[r²SCAN with semicore states] a-InGaZnO4 at a low density of 5.24 g/cm³, Ga atom (bonded to 4 O at 1.82 to 1.88 Å) (the higher in coupling of 2 such), defect-free, melt-quenched sample 5 (remark: such values missed their lab check; a learned potential made the glass): ⁷¹Ga quadrupolar coupling constant C_Q = 15.0 MHz